Calculated properties

compound & symmetry & system & method & remark & result \\
\hline
Nb$_3$B$_4$ & Immm, #71 & +3% shear strain between [010] and [100] & DFT-PBEsol & - & density of states N(E) averaged over approximately E$_F$ ± 0.2 eV 0.287 states/eV per atom; strain energy 7.533 meV atom⁻¹; shear stress τ 7.847 GPa \\
Sc$_5$Ag$_4$In & P4/mmm, #123 & +2.25% biaxial strain in the (001) plane, other dimensions held & DFT-r2SCAN & - & density of states N(E) averaged over approximately E$_F$ ± 0.2 eV 0.749 states/eV per atom; strain energy 11.01 meV atom⁻¹; average in-plane stress (σ$_{xx}$ + σ$_{yy}$)/2 (tensile > 0) 3.762 GPa \\
alpha-Al & - & - & OFR2 & - & density of states N(E) averaged over approximately E$_F$ ± 0.2 eV 0.394 states/eV per atom; average v$_F$ 14.13 10⁵ m/s; total-energy difference E − E_Pm$\bar{3}$n -91.44 meV atom⁻¹ \\
CoAl$_6$Ge$_2$ & P$\bar{6}$, #174 & -4.5% uniaxial strain along [11-20], other dimensions held & DFT (LDA) & - & density of states N(E) averaged over approximately E$_F$ ± 0.2 eV 0.338 states/eV per atom \\
EuNiGe$_3$ & I4mm, #107 & - & DFT-PBEsol & doubtful: the average over energy may be far from the value at the Fermi level itself, and can even change the other way & density of states N(E) averaged over approximately E$_F$ ± 0.2 eV 0.664 states/eV per atom; spin polarization near the Fermi level 50.43 % \\
Hf$_5$Bi$_4$ & I4/m, #87 & - & DFT-PBEsol & - & density of states N(E) averaged over approximately E$_F$ ± 0.2 eV 0.997 states/eV per atom \\
LiYbAg$_2$Sb$_2$ & P$\bar{3}$m1, #164 & -3% biaxial strain in the (0001) plane & v2-sregTM & - & density of states N(E) averaged over approximately E$_F$ ± 0.2 eV 0.088 states/eV per atom \\
Si$_5$CSn$_4$ & R3m, #160 & at 3 GPa & SCAN+rVV10 & - & density of states N(E) averaged over approximately E$_F$ ± 0.2 eV 0.064 states/eV per atom \\
Ni$_2$GeSi & P4/nmm, #129 & +1.5% biaxial strain in the (001) plane & DFT-PBEsol & doubtful & density of states N(E) averaged over approximately E$_F$ ± 0.2 eV 0.311 states/eV per atom; strain energy 4.580 meV atom⁻¹ \\
FeV$_2$Si$_2$ & P4/mbm, #127 & - & DFT-r2SCAN & - & density of states N(E) averaged over approximately E$_F$ ± 0.2 eV 0.786 states/eV per atom; spin polarization near the Fermi level 17.41 %; largest local magnetic moment (spin contribution) 2.261 μB \\
Sr$_2$PtAl & R3m, #160 & +2.4% biaxial strain in the (0001) plane & TPSS & - & density of states N(E) averaged over approximately E$_F$ ± 0.2 eV 0.852 states/eV per atom; average v$_F$ 4.194 10⁵ m/s \\
InBi & P4/nmm, #129 & +2.4% biaxial strain in the (110) plane & WC & doubtful: the k-mesh, or the interpolation on it, may be too coarse & density of states N(E) averaged over approximately E$_F$ ± 0.2 eV 0.263 states/eV per atom; average v$_F$ 5.523 10⁵ m/s \\
WMoCo & P3m1, #156 & - & DFT-PBEsol & - & density of states N(E) averaged over approximately E$_F$ ± 0.2 eV 1.006 states/eV per atom; average v$_F$ 3.727 10⁵ m/s; spin polarization near the Fermi level 3.63 %; largest local magnetic moment (spin contribution) 0.798 μB \\
L10 NbIr & - & -2% uniaxial strain along [001] & DFT-r2SCAN & - & density of states N(E) averaged over approximately E$_F$ ± 0.2 eV 0.766 states/eV per atom; average v$_F$ 6.370 10⁵ m/s; uniaxial normal stress (compression negative) -6.956 GPa \\
NbCr$_3$Al$_2$C$_2$ & P3m1, #156 & -3% biaxial strain in the (0001) plane & r2SCAN+rVV10 & doubtful: the average over energy may be far from the value at the Fermi level itself, and can even change the other way & density of states N(E) averaged over approximately E$_F$ ± 0.2 eV 0.630 states/eV per atom \\
Ru$_3$Ge & Fm$\bar{3}$m, #225 & on the lattice of Co3Ge & GAM & - & density of states N(E) averaged over approximately E$_F$ ± 0.2 eV 1.430 states/eV per atom; average v$_F$ 2.191 10⁵ m/s \\
Sc$_2$CoRh$_3$Sn$_2$ & Fmmm, #69 & +3% uniaxial strain along [100] & DFT-HSE06 & - & density of states N(E) averaged over approximately E$_F$ ± 0.2 eV 0.368 states/eV per atom \\
Zr2Nb2CN & P3m1 & on the lattice of Ta2Nb2CN & MS1 & - & density of states N(E) averaged over approximately E$_F$ ± 0.2 eV 0.537 states/eV per atom \\
Y2PbC & P63/mmc & on the lattice of Y2SnC & r2SCAN+SOC & - & density of states N(E) averaged over approximately E$_F$ ± 0.2 eV 0.391 states/eV per atom \\
Hf$_3$Ge$_2$ & P4/mbm, #127 & at 2.5 GPa & MS-PBEl & - & density of states N(E) averaged over approximately E$_F$ ± 0.2 eV 0.689 states/eV per atom \\
Ni$_3$AgSn$_2$Sb & Cm, #8 & +1.5% biaxial strain in the (100) plane & DFT-HSE06 & - & density of states N(E) averaged over approximately E$_F$ ± 0.2 eV 0.300 states/eV per atom; strain energy 3.898 meV atom⁻¹; average in-plane stress (σ$_{xx}$ + σ$_{yy}$)/2 (tensile > 0) 2.388 GPa \\
Ag & Im-3m & at 7.5 GPa & SCC-DFTB (tight binding) & - & density of states N(E) averaged over approximately E$_F$ ± 0.2 eV 0.336 states/eV per atom; average v$_F$ 11.73 10⁵ m/s \\
MnPt$_2$PdCo$_2$ & P4mm, #99 & - & r2SCAN+rVV10 & - & density of states N(E) averaged over approximately E$_F$ ± 0.2 eV 0.756 states/eV per atom; spin polarization near the Fermi level -62.24 %; largest local magnetic moment (spin contribution) 3.762 μB \\
PtTi$_4$Al$_5$ & P4/m, #83 & on the lattice of PtNi4Al5 & DFT (LDA) & - & density of states N(E) averaged over approximately E$_F$ ± 0.2 eV 0.515 states/eV per atom \\
BaIr$_2$Ga$_5$ & Immm, #71 & - & vdW-DF-cx & - & density of states N(E) averaged over approximately E$_F$ ± 0.2 eV 0.445 states/eV per atom \\
SrZrSb & I4/mmm, #139 & - & DFT (LDA) & - & density of states N(E) averaged over approximately E$_F$ ± 0.2 eV 0.911 states/eV per atom \\
tetragonal YC2 & I4/mmm & +3.6% shear strain between [100] and [001] & DFT-HSE06 & - & density of states N(E) averaged over approximately E$_F$ ± 0.2 eV 0.218 states/eV per atom; average v$_F$ 10.60 10⁵ m/s; strain energy 1.109 meV atom⁻¹; shear stress τ 0.712 GPa \\
Ni$_5$GaP & P4/mmm, #123 & +2% biaxial strain in the (100) plane & DFT-HSE06 & - & density of states N(E) averaged over approximately E$_F$ ± 0.2 eV 0.102 states/eV per atom; strain energy 7.815 meV atom⁻¹; average in-plane stress (σ$_{xx}$ + σ$_{yy}$)/2 (tensile > 0) 5.239 GPa \\
Hf$_5$Mn$_4$Cu & P4/mmm, #123 & -1.2% uniaxial strain along [110] & HSEsol & - & density of states N(E) averaged over approximately E$_F$ ± 0.2 eV 0.596 states/eV per atom; spin polarization near the Fermi level -41.12 %; largest local magnetic moment (spin contribution) 3.288 μB \\
La$_2$Ni$_4$Sb$_2$CN & C2/m, #12 & +1.5% uniaxial strain along [010] & HSE03 & - & density of states N(E) averaged over approximately E$_F$ ± 0.2 eV 0.432 states/eV per atom; strain energy 1.373 meV atom⁻¹; uniaxial normal stress (compression negative) 1.834 GPa \\
Mo$_3$Ir$_2$ & P4/mmm, #123 & - & LAK & - & density of states N(E) averaged over approximately E$_F$ ± 0.2 eV 0.444 states/eV per atom \\
MoRuIrO$_6$ & P3m1, #156 & -1.2% biaxial strain in the (0001) plane & MS1 & - & density of states N(E) averaged over approximately E$_F$ ± 0.2 eV 0.294 states/eV per atom; spin polarization near the Fermi level -3.19 %; largest local magnetic moment (spin contribution) 1.717 μB \\